DFT results

* NbP [I41md]: DFT (r2SCAN) volume 16.0 Å³/atom
* W2MoO9 [Cmmm], under uniaxial strain of +2% in the [010] direction: DFT (PBEsol) volume 15.2 Å³/atom